DFT results

| compound | space group | system | functional | remark | result |
|---|---|---|---|---|---|
| amorphous Ga-Zn oxide (Ga:Zn = 1:2) | - | Zn atom (neighbours O at 1.89, 1.90 and 1.99 Å; nearest metal Ga at 3.02 Å; 4.55 Å from the defect) at an O vacancy with one H 2.1 Å away (charge 0; as H on metal; the missing O was bonded to 1 Ga and 3 Zn; the metals nearest to the vacant site are Ga at 1.7 Å, Zn at 2.1 Å, Zn at 2.4 Å, Zn at 2.4 Å and Zn at 3.3 Å) | HSE06 on r²SCAN geometries | not checked against measurements; a learned potential made the glass; it may ionize in a larger cell; the isotropic part lacks core polarization; this form is never the stable one in HSE06 | isotropic HFCC of ⁶⁷Zn 26.8 MHz; principal ⁶⁷Zn HFCC (smallest in magnitude) 26.2 MHz; intermediate-magnitude principal value of the ⁶⁷Zn hyperfine tensor 26.5 MHz; largest-magnitude principal value of the ⁶⁷Zn hyperfine tensor 27.6 MHz |
| 4H-SiC | P63mc | B on Si's site next to Mg on Si's site, on the quasi-cubic site of Si and the quasi-cubic site of Si, net spin 1 μB at charge -2 and 0 μB at charge -3, in a metastable form at charge -3 | HSE06 | the pair isn't bound at some charges; such values missed their lab check | free-to-bound emission linewidth at 0 K (electron capture in charge state -2) 0.45 eV; full width at half maximum of the emission band at 0 K for hole capture at charge -3 0.42 eV |
| non-crystalline In–Ga–Zn oxide with [In]:[Ga]:[Zn] = 5:1:6 | - | O atom (neighbours Zn at 2.01 Å (which has 4 O), Zn at 2.03 Å (4 O), In at 2.04 Å (5 O), In at 2.18 Å (6 O)), no defects, quench #7 | LAK ΔSCF on r²SCAN geometries | not checked against measurements; a learned potential made the glass | O 1s BE shift vs. mean O BE of the defect-free film 0.12 eV |
| SiBr* → Br* + Si* on the Si-terminated (110) surface of Mo5Si3 | - | - | rev-vdW-DF2 | not checked against measurements | energy of reaction with all species adsorbed separately -0.26 eV |
| reaction Ru(MeCp)2* + O* → Ru(cyclo[C(CH2)CHCHCHCH])(MeCp)* + OH* on Ru(0001) precovered with 7.5 O per nm² | - | 1.59 nm² surface supercell | r²SCAN+rVV10//rev-vdW-DF2 | the same calculation in rev-vdW-DF2 missed its lab check on clean surfaces' barriers | reaction barrier referenced to the separately adsorbed reactants 1.70 eV |
| reaction CoCp(CO)2* → Co(CO)2* + (Cp)* on Si-terminated CoSi2(111) precovered with 16.1 Si per nm² | - | 1.49 nm² surface supercell | r²SCAN+rVV10//rev-vdW-DF2 | the same calculation in rev-vdW-DF2 missed its lab check on clean surfaces' barriers; DFT didn't follow the whole path; the clean surface's value is doubtful; it binds differently on the clean surface | ETS(covered) − ETS(clean), both relative to the gas phase 0.15 eV |
| the aqueous oxidation of the Zn-Se bond of Zn(OH)(H2O)2-SeH (a cluster model of ZnSe) by Br2 | - | 3 further explicit waters, etchant at 1 mol/L, multistep oxidation | ωB97M-V/C-PCM//B3LYP-D4 | this method missed its lab check; the metal has fewer neighbors than in many solids, so may react far more easily than its film; the metal may hold too few waters; ωB97M-V's barriers on metals are below measured ones | ΔG‡(25 °C, largest rise from reactants or any earlier minimum) 3.1 kJ/mol; per-bond log10 TST rate (rate in s⁻¹) for 1 M etchant at T = 25 °C 12.3 |
| t-phase (P42/nmc) HfO2 with Al and Y dopants on 3.12% and 3.12% of the cation sites and compensating vacancies on 1.56% of the O sublattice | - | relaxed lattice parameters and positions (zero stress), one Hf30AlYO63 SQS, no configurational averaging | PBEsol | the same calculation in r2SCAN+rVV10 missed its lab check; the tetragonal cell is distorted, and is tetragonal only on average | energy difference from the polar Pca2_1 phase, E − E(Pca2_1) 25.0 meV per formula unit |